First-principles data

Q: What does PBEsol give for InGaAlP<sub>3</sub> (space group Imm2)?
A: The longitudinal acoustic velocity (polycrystalline average) is 5.922 km/s, the transverse elastic wave velocity in the polycrystal is 3.308 km/s and the θ<sub>D</sub> from the mean sound velocity is 392.1 K.

Task: estimate the HSE06 result for Pb<sub>3</sub>ZrTi<sub>2</sub>O<sub>9</sub> (space group Cmmm) (at a pressure of 7.5 GPa).
Answer: calculated VBM–CBM gap 3.22 eV

Task: estimate the PBE result for Pt3Cd (space group Pm-3m).
Answer: B<sub>0</sub> 189 GPa

Q: What does PBE+U give for Sr3BVO7 (space group P63mc)?
A: The volume is 15.4 Å3/atom.